{"formula": "Ca2Zn3Ga4Al", "sg": "P-4m2", "case": "neutral native calcium interstitial, 30-atom supercell, referenced to the pure elements", "xc": "r2SCAN+SOC", "remark": "doubtful: it includes the strain energy of another functional's geometry", "formation enthalpy [eV]": 2.58}
{"formula": "FePO4", "sg": "P-1", "xc": "PBEsol+DMFT", "largest lasting magnetic moment of any d shell in the paramagnetic regime [μ_B]": 4.725, "largest instantaneous d-shell magnetic moment [μ_B]": 4.750}